CuTeF6 [P-1] was studied in r²SCAN+U, where its distance between the nearest copper and fluorine atoms equals 1.90 Å and its distance between the nearest tellurium and fluorine atoms equals 2.06 Å. Within r2SCAN, Au1 La2 Mn1 N1 [P4/mmm, no. 123] is found to have a distance between the nearest manganese and nitrogen atoms of 1.91 Å, a distance between the nearest lanthanum and nitrogen atoms of 2.65 Å and a distance between the nearest lanthanum and gold atoms of 3.27 Å. Within r2SCAN, Ba1 Ca1 In4 Sr2 [R-3m, no. 166] is found to have a distance between the nearest calcium and indium atoms of 3.36 Å, a distance between the nearest strontium and indium atoms of 3.44 Å and a distance between the nearest barium and indium atoms of 3.58 Å. Pd8 Pt1 Zn2 [C2/m, no. 12] was studied in r2SCAN, where its distance between the nearest palladium and platinum atoms equals 2.70 Å and its distance between the nearest palladium and zinc atoms equals 2.70 Å. Within r2SCAN, In1 Ni2 Sr1 [R-3m, no. 166] is found to have a distance between the nearest nickel and indium atoms of 2.55 Å and a distance between the nearest strontium and nickel atoms of 2.89 Å. Ag3 Al1 La2 [Fmmm, no. 69] was studied in r2SCAN, where its distance between the nearest silver and aluminum atoms equals 2.67 Å and its distance between the nearest lanthanum and silver atoms equals 3.29 Å. Within r²SCAN+rVV10, ordered Cs0.5Na0.5Sb [Pnma, no. 62] is found to have a shortest Sb–Sb distance of 2.87 Å, a distance between the nearest sodium and antimony atoms of 3.16 Å and a distance between the nearest cesium and antimony atoms of 3.92 Å. Mg2 Pt9 Sb1 [P4/mmm, no. 123] was studied in r2SCAN, where its distance between the nearest magnesium and platinum atoms equals 2.76 Å, its shortest Pt–Pt distance equals 2.77 Å and its distance between the nearest platinum and antimony atoms equals 2.79 Å. Au1 Ga1 Sn1 [F-43m, no. 216] was studied in r2SCAN, where its distance between the nearest gold and gallium atoms equals 2.78 Å and its distance between the nearest gold and tin atoms equals 2.78 Å. C22H24O8 [P-1, no. 2] was studied in r²SCAN+rVV10, where its distance between the nearest hydrogen and oxygen atoms equals 1.01 Å, its distance between the nearest carbon and hydrogen atoms equals 1.08 Å, its distance between the nearest carbon and oxygen atoms equals 1.23 Å and its shortest C–C distance equals 1.39 Å. Ce1 N5 Tm4 [I4/m, no. 87] was studied in r2SCAN, where its distance between the nearest thulium and nitrogen atoms equals 2.38 Å and its distance between the nearest cerium and nitrogen atoms equals 2.42 Å. Within r2SCAN, Al2 As3 Na3 [Cmcm, no. 63] is found to have a distance between the nearest aluminum and arsenic atoms of 2.43 Å and a distance between the nearest sodium and arsenic atoms of 2.94 Å. La1 Sn4 [Imma, no. 74] was studied in r2SCAN, where its shortest Sn–Sn distance equals 2.98 Å and its distance between the nearest lanthanum and tin atoms equals 3.35 Å. Zr2AgIn [I4/mmm] was studied in r2SCAN, where its distance between the nearest zirconium and silver atoms equals 3.08 Å and its distance between the nearest zirconium and indium atoms equals 3.08 Å. Within r2SCAN, Au8Ge [I4/mmm] is found to have a distance between the nearest gold and germanium atoms of 2.90 Å and a shortest Au–Au distance of 2.91 Å. Within r²SCAN+rVV10, Bi3 La10 Sb3 [P-62m, no. 189] is found to have a shortest La–La distance of 3.25 Å, a distance between the nearest lanthanum and antimony atoms of 3.25 Å and a distance between the nearest lanthanum and bismuth atoms of 3.26 Å.